{"compound": "dissociation of adsorbed CH3CH(CH3)NCHCHNC(CH2)CH3 into adsorbed CH3CH(CH3)NCHCHNC(CH)CH3 and H on the Al/Ni-terminated NiAl(110) surface", "method": "harmonic transition-state theory on rev-vdW-DF2", "remark": "this method missed its lab check on barriers", "log10 of the forward rate constant in s⁻¹ at 200 °C": 8.4, "log10 of the forward rate constant in s⁻¹ at 300 °C": 9.3, "log10 of the forward rate constant in s⁻¹ at 400 °C": 9.9, "log10 of the backward rate constant in site⁻¹ s⁻¹ at 300 °C and unit coverages": 8.3, "log10 of the reaction probability per incident gas molecule at 300 °C": 0.0}
{"compound": "dissociation of adsorbed CN into C* and N* on Rh(111)", "method": "harmonic transition-state theory on rev-vdW-DF2", "remark": "this method missed its lab check on barriers", "log10 of the forward rate constant in s⁻¹ at 200 °C": -2.1, "log10 of the forward rate constant in s⁻¹ at 300 °C": 0.4, "log10 of the forward rate constant in s⁻¹ at 400 °C": 2.2, "log10 of the backward rate constant in site⁻¹ s⁻¹ at 300 °C and unit coverages": -2.8}
{"compound": "the reaction Sc(CH3)Br2* + H* → ScBr2* + CH4* on Al/Sc-terminated Al3Sc(111)", "method": "harmonic transition-state theory on r2SCAN+rVV10//rev-vdW-DF2", "remark": "the same calculation in rev-vdW-DF2 missed its lab check on barriers; the saddle is only one stage's, and another may be higher; DFT didn't follow the whole path", "200 °C forward rate constant per site at unit coverages, log10(k/s⁻¹)": 3.9, "300 °C forward rate constant per site at unit coverages, log10(k/s⁻¹)": 5.5, "400 °C forward rate constant per site at unit coverages, log10(k/s⁻¹)": 6.7, "log10 of the backward rate constant in site⁻¹ s⁻¹ at 300 °C and unit coverages": 5.8}
{"compound": "AlH(CH3)2Cl* → AlH(CH3)Cl* + CH3* on Al-terminated γ-TiAl(110)", "method": "harmonic transition-state theory on r2SCAN+rVV10//rev-vdW-DF2", "remark": "the same calculation in rev-vdW-DF2 missed its lab check on barriers; a bond is so stretched that an adsorbate may be little more than its pieces; a lower path, on which other bonds change too, may exist; the slab's lower magnetic state isn't used; further bonds break past the saddle", "log10 of the forward rate constant in s⁻¹ at 200 °C": 8.4, "log10 of the forward rate constant in s⁻¹ at 300 °C": 9.2, "log10 of the forward rate constant in s⁻¹ at 400 °C": 9.7}
{"compound": "elementary step CH3CNHCH2* → CH3CNCH2* + H* on the Ni-terminated (100) surface of δ-Ni2Si (axes b < a < c)", "method": "harmonic transition-state theory on optB88-vdW//rev-vdW-DF2", "remark": "the same calculation in rev-vdW-DF2 missed its lab check on barriers", "log10 of the forward rate constant in s⁻¹ at 200 °C": -0.2, "log10 of the forward rate constant in s⁻¹ at 300 °C": 2.1, "log10 of the forward rate constant in s⁻¹ at 400 °C": 3.7, "log10 of the backward rate constant in site⁻¹ s⁻¹ at 300 °C and unit coverages": 3.1}
{"compound": "reaction Ti(CH3NCH2)(N(CH3)2)* → Ti(N(CH3)2)* + CH3NCH2* on N/Ti-terminated TiN(100)", "method": "harmonic transition-state theory on r2SCAN+rVV10//rev-vdW-DF2", "remark": "the same calculation in rev-vdW-DF2 missed its lab check on barriers", "log10 of the forward rate constant in s⁻¹ at 200 °C": -10.3, "log10 of the forward rate constant in s⁻¹ at 300 °C": -6.1, "log10 of the forward rate constant in s⁻¹ at 400 °C": -3.2, "log10 of the backward rate constant in site⁻¹ s⁻¹ at 300 °C and unit coverages": 12.8}
{"compound": "the reaction Ti(N(CH3)2)2Cl2* + H* → Ti(N(CH3)2)Cl2* + HN(CH3)2* on Al-terminated Al3Ti(110)", "method": "harmonic transition-state theory on optB88-vdW//rev-vdW-DF2", "remark": "the same calculation in rev-vdW-DF2 missed its lab check on barriers", "200 °C forward rate constant per site at unit coverages, log10(k/s⁻¹)": 1.3, "300 °C forward rate constant per site at unit coverages, log10(k/s⁻¹)": 3.6, "400 °C forward rate constant per site at unit coverages, log10(k/s⁻¹)": 5.3, "log10 of the backward rate constant in site⁻¹ s⁻¹ at 300 °C and unit coverages": 2.9}
{"compound": "reaction Ru(acac)(CO)2* → Ru(CO)2* + acac* on Al-terminated RuAl(100)", "system": "acac: acetylacetonate", "method": "harmonic transition-state theory on rev-vdW-DF2", "remark": "this method missed its lab check on barriers; an earlier saddle may be higher", "log10 of the forward rate constant in s⁻¹ at 200 °C": 10.9, "log10 of the forward rate constant in s⁻¹ at 300 °C": 11.5, "log10 of the forward rate constant in s⁻¹ at 400 °C": 11.8, "log10 of the backward rate constant in site⁻¹ s⁻¹ at 300 °C and unit coverages": 9.3}
{"compound": "the reaction SiHCH3* → CH3* + SiH* on Ru/Si-terminated CsCl-type RuSi(110)", "method": "harmonic transition-state theory on RPBE//rev-vdW-DF2", "log10 of the forward rate constant in s⁻¹ at 200 °C": 0.4, "log10 of the forward rate constant in s⁻¹ at 300 °C": 2.5, "log10 of the forward rate constant in s⁻¹ at 400 °C": 4.0, "log10 of the backward rate constant in site⁻¹ s⁻¹ at 300 °C and unit coverages": 10.6}
{"compound": "the reaction CH2CC* → CHCC* + H* on Si-terminated Mo5Si3(110)", "method": "harmonic transition-state theory on RPBE//rev-vdW-DF2", "log10 of the forward rate constant in s⁻¹ at 200 °C": 4.6, "log10 of the forward rate constant in s⁻¹ at 300 °C": 6.2, "log10 of the forward rate constant in s⁻¹ at 400 °C": 7.3, "log10 of the backward rate constant in site⁻¹ s⁻¹ at 300 °C and unit coverages": 5.6}
{"compound": "dissociation of adsorbed cyclo[CH(SiI)CHCHCHCH] into cyclo[CH(Si)CHCHCHCH]* and I* on Co/Si-terminated CoSi(100)", "method": "harmonic transition-state theory on rev-vdW-DF2", "remark": "this method missed its lab check on barriers", "log10 of the forward rate constant in s⁻¹ at 200 °C": 4.8, "log10 of the forward rate constant in s⁻¹ at 300 °C": 6.3, "log10 of the forward rate constant in s⁻¹ at 400 °C": 7.4, "log10 of the backward rate constant in site⁻¹ s⁻¹ at 300 °C and unit coverages": 8.6}
{"compound": "decomposition of surface-bound SiH3OH to surface-bound SiH2OH and hydrogen adatom on Mo(321)", "method": "harmonic transition-state theory on optB88-vdW//rev-vdW-DF2", "remark": "the same calculation in rev-vdW-DF2 missed its lab check on barriers; it probably has a faster way to split", "log10 of the forward rate constant in s⁻¹ at 200 °C": 12.8, "log10 of the forward rate constant in s⁻¹ at 300 °C": 13.0, "log10 of the forward rate constant in s⁻¹ at 400 °C": 13.1, "log10 of the backward rate constant in site⁻¹ s⁻¹ at 300 °C and unit coverages": 3.6, "log10 of the reaction probability per incident gas molecule at 300 °C": 0.0}